DFT results

Bi$_{2}$S$_{3}$SbSc$_{6}$ in C2/m, +1.6% [010] uniaxial strain, lateral dimensions fixed by DFT-r2SCAN -> average nearest-neighbor distance ⟨d$_{NN}$⟩ 2.725 angstrom, shortest Sb–neighbor distance in the first coordination shell 2.913 angstrom, longest Sb bond length in the first coordination shell 2.930 angstrom
scandium hafnium zinc nitride Sc$_{2}$HfZnN in P4/mmm, at the lattice parameters of Sc$_{2}$TiZnN by DFT-r2SCAN -> average nearest-neighbor distance ⟨d$_{NN}$⟩ 2.299 angstrom, avg. NN distance at the Hf site (2 neighbors) 2.068 angstrom
Ag in Fm$\bar{3}$m, +3% biaxial strain parallel to (111), zero out-of-plane strain by DFT-r2SCAN -> average nearest-neighbor distance ⟨d$_{NN}$⟩ 2.932 angstrom, shortest Ag–neighbor distance in the first coordination shell 2.932 angstrom, longest Ag bond length in the first coordination shell 2.989 angstrom
Ni-Cu compound NiCu in Amm2, at the lattice parameters of RhCu by DFT-r2SCAN -> average nearest-neighbor distance ⟨d$_{NN}$⟩ 2.556 angstrom, avg. NN distance at the Ni site (12 neighbors) 2.621 angstrom